Calculated properties

ordered Si₀.₆₂₅Ge₀.₃₇₅ in #215 / HSE06 hybrid DFT (remark: doubtful: it includes the strain energy of another functional's geometry) / alloy formation energy referenced to the Fd3̄m phases of germanium and silicon 14.91 meV atom⁻¹